formula	symmetry	case	theory	remark	result
Pb2SO5	C2/m	-	HSE06@PBE	-	calculated bandgap 4.29 eV
orthorhombic Zn3CuO4	Imm2	-	SevenNet-0 (machine-learned potential)	doubtful: it relaxed to a cell whose proportions differ from the given one's by over 8%	bulk modulus B 113 GPa
orthorhombic Ni3Fe2Mn	Pmmm	-0.75% biaxial strain in the (100) plane	MEAM (force field)	-	strain energy per atom 1.321 meV per atom; average of the two in-plane principal stresses (tension taken as positive) -2.468 GPa
orthorhombic Sn4Cu	Ccce	-	SCAN	doubtful: it includes the strain energy of another functional's geometry	E_f 0.09 eV per atom
MoP	P63/mmc	started as P63/mmc	DFT-LDA	doubtful: it includes the strain energy of another functional's geometry	energy relative to the WC-type phase 23.67 meV per atom
Sr2LaRuO6	R-3	-	DFT (PBE)	-	magnetic moment 0.30 μB/atom
tetragonal Pt4YLaSi4	P4mm	-	DFT-LDA	doubtful: it includes the strain energy of another functional's geometry	E_f -1.14 eV per atom
orthorhombic ordered Mg0.5Zn0.5Se0.5Te0.5	Pmm2	+1.5% biaxial strain in the (001) plane	r2SCAN meta-GGA	-	lowest Γ-point phonon frequency excluding acoustic modes (imaginary reported as negative) 64.10 1/cm